Simulation summary

rev-vdW-DF2//r2SCAN+rVV10 run on hydroxyl-terminated hexagonal La2O3(0001) with a surface OH density of 10.0 nm⁻², reaction O-H* + O-ZrCl3* → (O)2ZrCl2* + HCl (later ligand exchange; following O-H* + ZrCl4 → O-ZrCl3* + HCl; the grafted Zr is bonded to one O and two OH of the surface), 1.20 nm² simulation cell (remark: not checked against measurements) finished: energy of reaction to the separated products, best of the sites examined = 1.64 eV